Calculated properties

Calculations on Ca2RhPdH6 (#225) with DFT (r2SCAN) yield an atomic volume of 9.9 Å^3/atom.